Computed values

compound & system & method & remark & result \\
\hline
amorphous mixed oxide of indium, gallium and zinc in the atomic proportions 2:3:1 & O atom (bonded to 2 Ga and 1 Zn; 3.03 Å from the defect) at interstitial H (charge -1; as H on metal; nearest metals Zn at 1.7 Å, Zn at 2.0 Å, In at 2.4 Å, In at 2.8 Å and Ga at 3.6 Å) & DFT-r2SCAN & such values missed their lab check; a learned potential made the glass; usually not the lowest form at this charge; includes a lasting rearrangement of the glass & electric quadrupole coupling constant C_Q of the O-17 nucleus 4.45 MHz; η$_Q$ 0.76 \\
amorphous mixed oxide of indium, gallium and zinc in the atomic proportions 4:1:1 & O atom (bonded to 1 In and 2 Zn; 2.51 Å from the defect) at interstitial H (charge -1; as H on metal; nearest metals Ga at 1.6 Å, Zn at 1.8 Å, In at 2.5 Å, Zn at 2.7 Å and Ga at 3.1 Å) & LAK on r²SCAN geometries & such values missed their lab check; a learned potential made the glass; usually not the lowest form at this charge; includes a lasting rearrangement of the glass & electric quadrupole coupling constant C_Q of the O-17 nucleus 4.48 MHz \\